{"compound": "TaCuS2", "space_group": "P6_3/mmc, #194", "method": "r2SCAN", "interband ε2 (3 eV)": 6.5, "interband ε2 (5 eV)": 8.9}
{"compound": "V6Mo5Sn", "space_group": "Immm", "method": "r2SCAN", "interband ε2 (0.5 eV)": 98, "interband ε2 (0.75 eV)": 80, "interband ε2 (1 eV)": 62, "interband ε2 (1.25 eV)": 51, "interband ε2 (1.5 eV)": 44, "interband ε2 (2 eV)": 29}